Computed values

Formula & Space group & System & Functional & Ionisation energy [eV] \\
\hline
(100)-oriented Sc4GeO8 surface & No. 12 & 10.1 Å film & HSEsol & 9.39 \\